DFT results

r²SCAN+D3(BJ)-ATM run on KCl3 (space group P-1, #2), S atom occupying a Cl lattice site (S_Cl) (4-fold site), 1 in every 24 substituted (remark: doubtful: it includes the strain energy of another functional's geometry) finished: substitution energy = 1.2 eV
vdW-DF-C09 run on rock-salt HfN, Sb atom occupying a Hf lattice site (Sb_Hf), 1 in every 27 substituted (remark: doubtful: it includes the strain energy of another functional's geometry) finished: substitution energy = 7.6 eV
r²SCAN+D3(BJ) run on beta-CuCNS (space group P63mc, #186), Re atom occupying a Cu lattice site (Re_Cu), 1 in every 8 substituted finished: substitution energy = 3.8 eV
r²SCAN-L run on 2H-WSe2, Lu atom occupying a W lattice site (Lu_W), 1 in every 8 substituted (remark: doubtful: it includes the strain energy of another functional's geometry) finished: substitution energy = -0.4 eV
vdW-DF-C09 run on Ba2LaNbO6 (space group C2/m), In substituting for Nb, 1 in 4 (remark: doubtful: it includes the strain energy of another functional's geometry) finished: substitution energy = 8.6 eV
r²SCAN+D3(BJ)-ATM run on LaCuHf2N4 (space group Cmcm, #63), Sr atom occupying a La lattice site (Sr_La), 1 in every 6 substituted finished: substitution energy = 1.8 eV
SevenNet-0 (machine-learned potential) run on L12 Ni3Ge (space group Pm-3m, #221), Pd atom occupying a Ge lattice site (Pd_Ge), 1 in every 8 substituted finished: substitution energy = 1.3 eV
r²SCAN run on scheelite-type ZrSiO4, Mg atom occupying a Zr lattice site (Mg_Zr), 1 in every 8 substituted finished: substitution energy = 8.2 eV
HSE06 run on LaIrPdAs2 (space group P4/nmm, #129), Zr atom occupying a La lattice site (Zr_La), 1 in every 8 substituted finished: substitution energy = 2.4 eV
r²SCAN run on Ta2NbIr (space group P42/mmc), Ag substituting for Ir, 1 in 8 finished: substitution energy = 3.1 eV
rev-vdW-DF2 run on In2Al3PAs4 (space group R3m, #160), Ga atom occupying an In lattice site (Ga_In) (site 2 of 2), 1 in every 8 substituted (remark: doubtful: it includes the strain energy of another functional's geometry) finished: substitution energy = -0.4 eV
HSE06 run on CaTe3O8 (space group C2/c, #15), Se atom occupying an O lattice site (Se_O) (site 2 of 4), 1 in every 16 substituted finished: substitution energy = 3.1 eV